Calculated properties

r2SCAN predicts that a (100)-oriented surface of Ga2PtHf2 (C2/m) (9.0 Å film) has a mean distance to the nearest neighbour of 2.646 Å, a distance between the film's outermost nuclei of 8.075 Å and a shortest distance between two atoms of 2.507 Å.
HISS gives Co2PdNi2 (I4/mmm) a density of states within about 0.2 eV of the Fermi level of 0.347 states/eV per atom, a spin polarisation near the Fermi level of -38.63 % and a largest spin moment on one atom of 2.312 μB.
PBEsol gives CuPdSr2As4 (Amm2) a volume of 21.0 Å³/atom.
PET-MAD-S 1.6 (machine-learned potential) gives PbZnSi (F-43m) an energy of mixing from Zn2Si and Pb2Si in the Fm-3m structure of 195.8 meV/atom.
rMS-RPBEl predicts that a B-for-N substitution in delta-WN (P-6m2) (3.7% B) has a density of states within about 0.4 eV of the Fermi level of 0.471 states/eV per atom.
SCAN0 predicts that Al3GaMg2O8 (R3m) has a computed widest gap near the Fermi level of 6.633 eV and a computed gap between filled and empty levels of 6.633 eV.
optB88-vdW predicts that a (111)-oriented surface of Al2Rh6B (Fm-3m) (9.0 Å film) (remark: doubtful) has a density of states within about 0.2 eV of the Fermi level of 0.704 states/eV per atom.
PBEsol predicts that Rh3Co3Ru2 (P2/m) has a density of states within about 0.4 eV of the Fermi level of 1.424 states/eV per atom, a spin polarisation near the Fermi level of -0.49 %, a largest spin moment on one atom of 1.013 μB and an energy of mixing from Rh3Co5 and Rh3Ru5 in the P2/m structure of 49.10 meV/atom.
OFR2 predicts that Al3Ni2Ce2Si5 (Cm) (remark: doubtful: it includes the strain energy of another functional's geometry) has an energy of mixing from CeNiAl4 and CeNiSi4 in the Cmcm structure of -24.72 meV/atom.
HSE06 gives a Si-for-O substitution (site 1 of 2) in 6H-FeBaO3 (1 in 18) (remark: doubtful: the reference from which the result counts may be unsound) a substitution energy of -1.57 eV.
PET-OMat-S (machine-learned potential) gives a neutral Zr vacancy (6-fold site) in Zr5GaSn2 (C2/c) (32-atom cell, from the pure elements) a defect formation energy of 1.66 eV.
PBEsol predicts that a P-for-C substitution in V3SiC (Cmcm) (1 in 6) has a density of states within about 0.4 eV of the Fermi level of 0.667 states/eV per atom.
r2SCAN+D3(BJ) predicts that PbGaAlBr6 (R3) has a mean electron mass of 2.03 m_e.
PBEsol gives GaInRu4Fe2 (P4/mmm) a volume of 13.7 Å³/atom.
r2SCAN+SOC gives MgSiSbAs (I212121) a volume of 26.6 Å³/atom.
r2SCAN gives a Pd-for-Ru substitution (14-fold site) in Al4NiPtRu2 (P4mm) (1 in 8) (remark: doubtful) a substitution energy of -0.56 eV.
HSE06 gives the neutral O vacancy in BeO (Pm-3n) (48-atom cell) a mean outward shift of the defect site's first shell of neighbours of -0.043 Å and a largest shift of a host atom of 0.070 Å.
r2SCAN gives Al5InAs2Sb4 (P3m1) a lattice constant a of 4.295 Å and a lattice constant c of 21.09 Å.
HSE06 gives a Se-for-O substitution in antiperovskite Sr3GeO (Pnma) (1 in 8) a computed widest gap near the Fermi level of 1.103 eV and a computed gap between filled and empty levels of 1.103 eV.
PBEsol predicts that a (100) film of CaAl2Te4 (about 12 Å thick (on the ordered crystal's own axes), with Se for the outermost Te) has an electron affinity of 3.83 eV.
MACE-MPA-0 (machine-learned potential) gives a Sr-for-Ba substitution in CaBa2F6 (Immm) (1 in 8) a substitution energy of -0.24 eV.
PBEsol predicts that Pb substituting for Ag (13-fold site) in Ag2Cu (P4/nmm) (1 in 16) has a substitution energy of 0.47 eV.
EAM (force field) gives CuAg2Co (R3m) a lowest optical phonon at the zone centre (negative if imaginary) of 58.47 cm⁻¹.
PET-OMAD-S (machine-learned potential) gives Ga6In2AsPSb6 (Imm2) a shear modulus (Hill average) of 25.54 GPa, a Young's modulus (Hill average) of 65.61 GPa, a highest zone-centre vibration of the computed cell of 304.4 cm⁻¹, an energy of mixing from InGa3PSb3 and InGa3AsSb3 in the Amm2 structure of 0.169 meV/atom, a Poisson's ratio (Hill average) of 0.284 and a Vickers hardness (empirical estimate) of 3.857 GPa.
HSE06 predicts that a (010)-oriented surface of ordered CdS0.75Te0.25 (Cm) (8.5 Å film) has an electron affinity of 3.81 eV.
PBEsol gives a Ge-for-Ga substitution in AlGa2ScN4 (Cmmm) (1 in 8) a computed gap between filled and empty levels of 0.000 eV.
r2SCAN predicts that Mg2VO4 (Fd-3m) (remark: doubtful: this method may have relaxed the cell to another structure than the given one) has a density of states within about 0.4 eV of the Fermi level of 0.191 states/eV per atom.
HSE06 gives the (10-10) surface of SnGe (P63mc) (11.2 Å film, hydrogen-capped) an ionization energy of 4.71 eV.
rev-vdW-DF2 gives a Mg-for-Li substitution in ZrCaLi2As4 (P4mm) (25% Mg) a density of states within about 0.4 eV of the Fermi level of 0.255 states/eV per atom.
r2SCAN+D3(BJ) predicts that the neutral Ta vacancy in TaHfSe4 (P-3m1) (36-atom cell) has a density of states within about 0.4 eV of the Fermi level of 0.334 states/eV per atom.
LDA gives Hg3Mg2CaO6 (C2/m) (remark: doubtful: it includes the strain energy of another functional's geometry) an energy of formation of -1.87 eV/atom.
PBEsol gives a Si-for-Al substitution (site 1 of 3) in Al6CuPt (Pmmm) (1 in 24) a substitution energy of 0.26 eV.